We ran r²SCAN on B on C's site next to interstitial C in C (Fd-3m) (charge 0, C1 but nearly Cs symmetry) and found that its minimum C-C bond distance at the defect site is 1.254 Å, its mean separation of the defect's boron atom from 3 neighbouring carbon atoms is 1.554 Å and its total spin magnetic moment is 1 μ_B.